Simulation summary

Ga9Sb2IO20F4 [C2/m]; G0W0 from r2SCAN; theoretical G₀W₀ gap: 3.12 eV
KGaTi2O6 [#63]; G0W0 from r2SCAN; theoretical G₀W₀ gap: 5.51 eV
HgZn4SeS4 [I-4]; G0W0 from r2SCAN; theoretical G₀W₀ gap: 2.65 eV
BiZn7O3F13 [#4]; G0W0 from r2SCAN; theoretical G₀W₀ gap: 2.46 eV
NbO2(NO3) [#15]; G0W0 from r2SCAN; theoretical G₀W₀ gap: 3.03 eV
beryllium carbonate [#142]; G0W0 from r2SCAN; theoretical G₀W₀ gap: 10.12 eV